First-principles data

With DFT-HSE06, we obtain for a near-interface O vacancy in SiO2/4H-SiC(1-100) (2-coordinated site (all Si) in amorphous SiO2, 3.2 Å away from interface 2) (remark: one site in one model; a metastable level; not converged with the cell's size; this method missed its lab check; includes rebonding) a vertical level above valence band of 4H-SiC (charge +2 to +1) of 3.20 eV, a relaxation energy after the vertical transition (charge +2 to +1) of 2.48 eV and a mass-weighted displacement ΔQ between the charge states (+2/+1) of 5.2 amu^½ Å.